Simulation summary

NiGaSnSiO6 (space group R3); r2SCAN+rVV10 (remark: doubtful: it includes the strain energy of another functional's geometry); ΔE_mix vs. R3 NiGaSi₂O₆ and R3 NiGaSn₂O₆ 37.13 meV atom⁻¹